DFT results

Formula  Functional  Remark  Result
β-In2S3(001) covered by hexagonal Ta2AlC(0001)  r²SCAN+rVV10  this method failed a lab check: work of separation  work of separation (WoS) 3.03 J/m²
GaP(110)/WC interface  r²SCAN with HSE06 band edges  this method failed a lab check: a barrier's change between two contacts on one III–V crystal; this method failed a lab check: a barrier's change between two nitrides or other such compounds on Si or Ge  Schottky barrier to the conduction band 0.81 eV; Schottky barrier to the valence band 1.42 eV
4H-SiC(000-1)/Ta2Si interface  r2SCAN  -  interfacial energy 2.13 J/m²
GaN with a Pr0.7Zr0.3ON0.43 overlayer  r²SCAN with hybrid band edges  a learned potential made the glass; 4f levels left out  hole injection barrier -0.544 eV
Hg0.1875Zn0.8125S0.75Te0.25/GaAs on GaAs(110)  HSE06 + spin-orbit coupling  this method failed a lab check: barrier for electrons  conduction band offset ΔEc (positive if lower in the first layer) 0.257 eV
orthorhombic V2B3(010)/orthorhombic Ta3I7(001) contact  r²SCAN+rVV10 with HSE06 band edges  this method failed a lab check: a barrier's change between two metals on one substrate  Schottky barrier to the conduction band 0.51 eV; Schottky barrier to the valence band 0.74 eV
GaAs/Hg0.125Zn0.875S0.6875Se0.3125 on GaAs(110)  HSE06 + spin-orbit coupling  -  valence band offset ΔEv (positive if lower in the second layer) 1.039 eV; computed energy gap of the first layer 1.304 eV; computed energy gap of the second layer 2.153 eV
double perovskite Ca3WO6(010) covered by cubic Nb3Sn(100)  r²SCAN+rVV10  this method failed a lab check: work of separation  work of separation (WoS) 1.94 J/m²
cubic TiC(100) covered by tetragonal Zr3GeO8(001)  r²SCAN+rVV10  an idealized interface; this method failed its lab check  high-frequency (clamped-ion) inverse interface capacitance 1.2 m²/F; frozen-ion interfacial contribution to the equivalent oxide thickness 0.4 Å
Ge with an Al0.9P0.1O1.6 overlayer  r²SCAN with hybrid band edges  a learned potential made the glass; this method failed its lab check  electron injection barrier 2.834 eV; hole injection barrier 4.129 eV
β-(Al0.25Ga0.75)2O3/β-Al0.75In0.5Ga0.75O3 interface on a (010) β-Ga2O3 substrate  a dielectric-dependent hybrid + spin-orbit coupling  -  conduction band offset ΔEc (positive if lower in the first layer) -0.506 eV; computed energy gap of the first layer 5.440 eV; computed energy gap of the second layer 4.960 eV
YPt2 on c-BN(001)  r²SCAN with HSE06 band edges  this method failed its lab check  Schottky barrier to the conduction band 4.30 eV; Schottky barrier to the valence band 1.48 eV